## Ta2Ni4Al3Ga3 (space group No. 139)
MACE-MPA-0 (machine-learned potential) results
remark: without LO-TO splitting
maximum zone-center phonon frequency (no LO-TO splitting): 302 cm-1

## RbCd4P2As (space group No. 166)
DFT-r2SCAN results
formation energy from the elements: -0.32 eV/atom

## Hf2VS3Se3 (space group No. 156)
optB88-vdW results
maximum atom-resolved spin moment: 1.274 Bohr magnetons

## Pb6CdSe7 (space group No. 139)
GFN1-xTB (tight binding) results
lowest q = 0 optical phonon frequency ν_opt (minus sign if imaginary): 14.78 cm-1